{"compound": "cubic GaAs", "system": "Ta_Ga center, charge 0, spin 1, about Td symmetry, nucleus: Ta with 4 As at 2.52 Å, part of the defect and with the most spin", "method": "r²SCAN on HSE06 geometries", "remark": "transition-metal guests' couplings missed their lab check; the orbital term is left out, and may be large; the isotropic part lacks core polarization; in a test radical the isotropic part was over 25% off the all-electron value", "¹⁸¹Ta anisotropic hyperfine parameter b (A∥ = a + 2b) [MHz]": 0.00}
{"compound": "a-InZnO (In:Zn = 1:2)", "system": "Zn atom (bonded to 4 O; 3.69 Å from the defect) at an O vacancy with one H 2.9 Å away (charge -1; as H on metal; the missing O was bonded to 4 Zn; the metals nearest to the vacant site are Zn at 1.5 Å, Zn at 1.6 Å, Zn at 1.8 Å, Zn at 2.3 Å and Zn at 3.2 Å)", "method": "DFT (r2SCAN)", "remark": "such values missed their lab check; a learned potential made the glass; it may ionize in a larger cell; metals trap two of the electrons, and in HSE06 such forms are almost never as stable as charge +1", "⁶⁷Zn NQCC (C_Q) [MHz]": -20.6, "quadrupolar asymmetry parameter η_Q": 0.29}
{"compound": "reaction Mo(C6H6)(CO)3* → Mo(cyclo[CCHCHCHCHCH])(CO)3* + H* on Mo(110) precovered with 9.1 CO per nm²", "system": "1.75 nm² surface supercell", "method": "harmonic transition-state theory on rev-vdW-DF2", "remark": "this method missed its lab check on clean surfaces' barriers; the barrier may be too high, as the path starts above the reactants' lowest state; may be too fast, as any rise to the separated fragments isn't counted", "200 °C forward rate constant, log10(k/s⁻¹)": -14.7, "300 °C forward rate constant, log10(k/s⁻¹)": -9.7, "400 °C forward rate constant, log10(k/s⁻¹)": -6.1}
{"compound": "Cl-Si(100) surface (2×1, 1 Cl on each dimer atom)", "system": "etch step Cl2(g) → Cl (held as an anion, near the surface but with no covalent bond to it) + Cl (on the site's own Si and its neighbour Ge), with the surface's Si-Ge parted (the first reaction of Cl2 near the Si-Ge back bond of (*Ge)2(*GeCl)SiCl; Ge in place of three of the site's Si neighbours), 1.18 nm² supercell", "method": "HSE06-D3(BJ)//r²SCAN+rVV10 with a ωB97M-V cluster correction", "remark": "r2SCAN+rVV10 missed its lab check on barriers; another bond may react more easily", "activation barrier relative to the adsorbed reactants [eV]": 0.98, "saddle-point energy relative to the separated-reactant asymptote [eV]": 0.81, "reverse barrier [eV]": 0.48, "overall reaction barrier, taken as the greatest climb from any state to one after it [eV]": 0.98}
{"compound": "Ir interstitial in a-Hf2Si2O5N2", "system": "ε_F = E_g/2, referenced to the VBM", "method": "DD-PBE0 on r²SCAN geometries", "remark": "not checked against measurements; a learned potential made the glass; no lower charge was tried", "preferred charge state [e]": 1}
{"compound": "monoclinic HfO2", "space_group": "P21/c", "system": "S_O–S_O center, charge -1, spin 1/2, on the O site with 3 Hf at a mean 2.08 Å and the O site with 3 Hf at a mean 2.08 Å, about C1 symmetry, nucleus: Hf with 7 O at 2.04 to 2.20 Å, 4.02 Å from the atom with the most spin", "method": "r²SCAN on HSE06 geometries", "integrated spin magnetization in the atom's Voronoi volume [electrons]": 0.018}
{"compound": "bond-breaking step RuF5* → RuF4* + F* on silicon-precovered ruthenium (0001), 11.8 Si nm⁻²", "system": "1.02 nm² surface supercell", "method": "RPBE//rev-vdW-DF2", "remark": "the layer has a lower arrangement that the search missed; an earlier saddle may be higher; a reactant or product has no intact minimum; further bonds break past the saddle; it binds differently on the clean surface", "change in transition-state energy from the clean surface, with both energies relative to the gas [eV]": -1.13}
{"compound": "C-type Sc2O3", "system": "Si_i center", "method": "G0W0@r²SCAN + r²SCAN relaxation energies", "remark": "a lower state may be missing; a charge may not be stable; the host's gap may be too narrow; the carriers probably lie mostly on the host's atoms; not converged with the cell's size; not checked against measurements", "E(2+/+) - E_VBM [eV]": 4.97}